crystal, symmetry, functional, net magnetic moment μ [Bohr magnetons per atom]
AuCdSn3, "R3m, rhombohedral", DFT-r2SCAN, 0.00